DFT results

CaCd2Cs2Te4 (C2/m, No. 12) by DFT-r2SCAN -> mean distance from the Te site to its first shell of neighbours 2.882 Å
HgPb2Sn2Te5 (Cm, No. 8) by DFT-r2SCAN -> mean distance from the Te site to its first shell of neighbours 3.195 Å